DFT results

## Ca3PBrCl2 in P4/mmm
LC-ωPBE results
alloy formation enthalpy from the Pm-3m parent compounds Ca3PBr3 and Ca3PCl3: 4.189 meV per atom